DFT results

## PdV2O6 [C2/m]
MACE-MPA-0 (machine-learned potential) results
lowest optical phonon at the zone centre (negative if imaginary): 48.35 cm⁻¹

## PtNiGe2Si2 [#166], -1.2% uniaxial strain along [0001]
MACE-MPA-0 (machine-learned potential) results
volume: 16.3 Å³/atom

## BiAlF6 [#148], at 12 GPa
hybrid DFT (HSE06) results
calculated band gap: 6.85 eV

## TiZrPtSe6 [P312]
vdW-DF2 results
hole mass (harmonic mean over directions): 0.367 m_e